{"formula": "Ca2PdSb", "sg": "P21/m", "xc": "r²SCAN+rVV10", "calculated E_g^SOC [eV]": 0.00}
{"formula": "Cu3TiTe2S2", "sg": "Cmm2", "xc": "r2SCAN", "calculated E_g^SOC [eV]": 0.00}
{"formula": "Ag₁₄AuGa", "sg": "Amm2, #38", "xc": "r2SCAN", "calculated E_g^SOC [eV]": 0.00}
{"formula": "ZrMnSb₂", "sg": "C2/m, #12", "xc": "r2SCAN", "calculated E_g^SOC [eV]": 0.00}
{"formula": "Pd₇Ag₄Au", "sg": "P1̄, #2", "xc": "r2SCAN", "calculated E_g^SOC [eV]": 0.00}
{"formula": "RhIrAs6", "sg": "C2/m", "xc": "r2SCAN", "calculated E_g^SOC [eV]": 0.00}
{"formula": "Ca₂IrGa₁₂", "sg": "P4/mmm, #123", "xc": "r2SCAN", "calculated E_g^SOC [eV]": 0.00}
{"formula": "Rb₅Au₄", "sg": "P2₁/c, #14", "xc": "r2SCAN", "calculated E_g^SOC [eV]": 0.00}
{"formula": "ordered CaTa₀.₅Nb₀.₅N₂", "sg": "P2/m, #10", "xc": "HSE06", "calculated E_g^SOC [eV]": 0.00}
{"formula": "Mg₃₀CoSnO₃₂", "sg": "P4/mmm, #123", "xc": "HSE06", "calculated E_g^SOC [eV]": 2.24}
{"formula": "Zr₂WSi₂", "sg": "P4/mbm, #127", "xc": "r2SCAN", "calculated E_g^SOC [eV]": 0.00}
{"formula": "Ca3Pd2Au7", "sg": "R-3m", "xc": "r2SCAN", "calculated E_g^SOC [eV]": 0.00}
{"formula": "Y2Ni2Ir5", "sg": "R-3m", "xc": "r2SCAN", "calculated E_g^SOC [eV]": 0.00}
{"formula": "Fe₃Rh₁₂Ir", "sg": "P4/mmm, #123", "xc": "r2SCAN", "calculated E_g^SOC [eV]": 0.00}
{"formula": "ordered Cs₁.₅Na₀.₅USe₃", "sg": "C2/m, #12", "xc": "r²SCAN+rVV10", "calculated E_g^SOC [eV]": 0.11}
{"formula": "Ag2SbTeS4", "sg": "C2/c", "xc": "HSE06", "calculated E_g^SOC [eV]": 0.00}